At the dielectric-dependent r2SCAN hybrid on r2SCAN geometries level, Co_i at the Lomer dislocation in Si in Fd-3m, no. 227 (Burgers vector 1/2⟨110⟩, line along ⟨110⟩, glide plane (001), core structure: 5/7 ring, one defect per 15.4 Å of line) (remark: the same calculation in r2SCAN missed its lab check; the crystal between the cell's cores is strongly sheared) shows a defect–dislocation interaction energy at defect charge q = +1, with attraction counted as positive of 0.25 eV.
According to dielectric-dependent r2SCAN hybrid on r2SCAN geometries, substitutional Ga on the Si site at the C core of the basal 90° Shockley partial dislocation in SiC in P6_3mc, no. 186 (4H polytype, Burgers vector 1/3⟨1-100⟩, line along ⟨11-20⟩, glide plane (0001), core structure: glide set, with the double-period reconstruction, one defect per 12.3 Å of line) (remark: the same calculation in r2SCAN missed its lab check in Si) has a defect–dislocation interaction energy at defect charge q = -1, with attraction counted as positive of 0.52 eV.
According to HSE06 on r2SCAN geometries, Si on Ga's site at the Ga core of the 90° Shockley partial in GaAs in F-43m (Burgers vector 1/6⟨112⟩, line along ⟨110⟩, glide plane (111), core structure: glide set, with the double-period reconstruction, one defect per 16.0 Å of line) (remark: the same calculation in r2SCAN missed its lab check in Si; includes the potential of a charged line, which depends on the cell) has a defect–dislocation interaction energy at defect charge q = +1, with attraction counted as positive of 0.71 eV.
According to RPBE on PBEsol geometries, substitutional Zn on the W site at the 1/2⟨111⟩ screw dislocation in W in Im-3m, no. 229 (b = 1/2⟨111⟩, line direction ⟨111⟩, defect spacing of 8.2 Å along the line) (remark: the same calculation in r2SCAN missed its lab check) has a segregation energy to the dislocation, sign chosen so that positive means attraction of 0.69 eV.
According to RPBE on PBEsol geometries, Al on Mo's site at the ⟨100⟩ edge dislocation in Mo in Im-3m (Burgers vector ⟨100⟩, line along ⟨011⟩, glide plane (011), one defect per 8.9 Å of line) (remark: the same calculation in r2SCAN missed its lab check in other metals) has a segregation energy to the dislocation, sign chosen so that positive means attraction of 0.79 eV.